Computed values

r2SCAN shifted to the HSE06 gap gives Li2V2SeS3 (P3m1) a refractive index at 589 nm (across c) of 3.90 and a refractive index at 589 nm (along c) of 2.99.
r2SCAN+U+rVV10 shifted to the HSE06 gap predicts that KNa2TiCl6 (P1) has a refractive index at 589 nm (at 64° from b) of 1.70, a refractive index at 589 nm (at 19° from c) of 1.72 and a refractive index at 589 nm (at 29° from a) of 1.72.
r2SCAN shifted to the HSE06 gap gives Ba2Lu(BO3)2Cl (P2_1/m) a refractive index at 589 nm (at 37° from c) of 1.73, a refractive index at 589 nm (along b) of 1.79 and a refractive index at 589 nm (at 31° from a) of 1.80.
r2SCAN shifted to the HSE06 gap + spin-orbit coupling predicts that RbTlAu2I4 (I222) has a refractive index at 589 nm (along a) of 2.56, a refractive index at 589 nm (along b) of 2.51 and a refractive index at 589 nm (along c) of 2.30.
r2SCAN shifted to the HSE06 gap predicts that NaSbSeS (R3m) has a refractive index at 589 nm (across c) of 4.36 and a refractive index at 589 nm (along c) of 3.38.
r2SCAN shifted to the HSE06 gap predicts that CsRbBiF6 (P-31c) has a refractive index at 589 nm (across c) of 1.51 and a refractive index at 589 nm (along c) of 1.49.
r2SCAN shifted to the HSE06 gap predicts that Sr4GeN4 (C2/c) has a refractive index at 589 nm (at 27° from a) of 2.49, a refractive index at 589 nm (along b) of 2.53 and a refractive index at 589 nm (at 12° from c) of 2.64.
r2SCAN shifted to the HSE06 gap + spin-orbit coupling gives LuBi3O6 (R-3) a refractive index at 589 nm (across c) of 2.50 and a refractive index at 589 nm (along c) of 2.36.
r2SCAN shifted to the HSE06 gap gives YbGeF7 (P2_1) a refractive index at 589 nm (at 23° from a) of 1.41, a refractive index at 589 nm (along b) of 1.41 and a refractive index at 589 nm (at 36° from c) of 1.42.
r2SCAN+rVV10 shifted to the HSE06 gap gives Rb2HgTiS4 (Fddd) a refractive index at 589 nm (along a) of 2.35, a refractive index at 589 nm (along b) of 2.27 and a refractive index at 589 nm (along c) of 2.27.
r2SCAN shifted to the HSE06 gap predicts that Ca10(PO4)6Se (P-3) has a refractive index at 589 nm (across c) of 1.74 and a refractive index at 589 nm (along c) of 1.76.
r2SCAN+U shifted to the HSE06 gap gives FeAl2SnO6 (P1) a refractive index at 589 nm (at 22° from c) of 1.92, a refractive index at 589 nm (at 36° from a) of 1.96 and a refractive index at 589 nm (at 16° from b) of 1.98.
r2SCAN shifted to the HSE06 gap predicts that Na2HgGeO4 (Pmn2_1) has a refractive index at 589 nm (along a) of 1.96, a refractive index at 589 nm (along b) of 1.84 and a refractive index at 589 nm (along c) of 1.88.
r2SCAN+rVV10 shifted to the HSE06 gap predicts that Tl3Tb2SbSe6 (C2/m) has a refractive index at 589 nm (at 50° from a) of 3.92, a refractive index at 589 nm (along b) of 4.04 and a refractive index at 589 nm (at 33° from c) of 4.29.
r2SCAN+rVV10 shifted to the HSE06 gap predicts that Rb4CePm3S8 (R-3m) has a refractive index at 589 nm (across c) of 2.08 and a refractive index at 589 nm (along c) of 1.99.
r2SCAN+U+rVV10 shifted to the HSE06 gap predicts that C14H26CoO20S2 (P-1) has a refractive index at 589 nm (at 24° from b) of 1.53, a refractive index at 589 nm (at 11° from a) of 1.77 and a refractive index at 589 nm (at 14° from c) of 1.84.
r2SCAN+U+rVV10 shifted to the HSE06 gap predicts that Fe2PuCl8 (C2/m) has a refractive index at 589 nm (at 43° from c) of 1.62, a refractive index at 589 nm (along b) of 1.82 and a refractive index at 589 nm (at 46° from a) of 1.98.
r2SCAN+U shifted to the HSE06 gap gives CdCr2SnO6 (R3) a refractive index at 589 nm (across c) of 2.20 and a refractive index at 589 nm (along c) of 2.16.
r2SCAN shifted to the HSE06 gap gives La2MgO4 (I4/mmm) a refractive index at 589 nm (across c) of 2.05 and a refractive index at 589 nm (along c) of 2.16.
r2SCAN+rVV10 shifted to the HSE06 gap gives C16H16N4O4 (P-1) a refractive index at 589 nm (at 48° from a) of 1.54, a refractive index at 589 nm (at 44° from b) of 2.04 and a refractive index at 589 nm (at 43° from a) of 2.09.
r2SCAN+rVV10 shifted to the HSE06 gap gives KTlCl4 (I4_1/a) a refractive index at 589 nm (across c) of 1.86 and a refractive index at 589 nm (along c) of 1.82.
r2SCAN shifted to the HSE06 gap predicts that BaSr4Au2O8 (I4/mmm) has a refractive index at 589 nm (across c) of 2.21 and a refractive index at 589 nm (along c) of 1.96.
r2SCAN shifted to the HSE06 gap gives SrYAuS3 (Cmcm) a refractive index at 589 nm (along a) of 2.72, a refractive index at 589 nm (along b) of 2.67 and a refractive index at 589 nm (along c) of 2.74.
r2SCAN+rVV10 shifted to the HSE06 gap gives HgB2F6 (C2/c) a refractive index at 589 nm (nearly perpendicular to the bc plane) of 1.55, a refractive index at 589 nm (along b) of 1.66 and a refractive index at 589 nm (at 4° from c) of 1.70.